First-principles data

Calculations on K$_{2}$Cd$_{6}$Sn$_{3}$ (P$\bar{6}$2m) with r2SCAN+rVV10 yield a Wulff shape elongation of 1.45, a flatness of the crystal's equilibrium form of 1, an area fraction of the dominant facet family in the Wulff shape of 60 %, a weighted surface energy of the Wulff shape of 0.52 J/m², a ΔE$_{f}$ (5 nm particle) of -0.026 eV atom⁻¹ and a Wulff shape sphericity Ψ of 0.92.